* Lu$_{2}$MnHf$_{2}$N$_{5}$ (space group C2/m): r2SCAN enthalpy of formation -1.7 eV/atom
* PtZr8P4Se8 (space group R-3m): r2SCAN enthalpy of formation -1.4 eV/atom
* Li$_{6}$GaAl(O$_{2}$)$_{8}$ (space group C2/m): r2SCAN enthalpy of formation -1.2 eV/atom
* Mg$_{7}$Be$_{16}$N$_{15}$ (space group C2/m): SCAN enthalpy of formation -1.2 eV/atom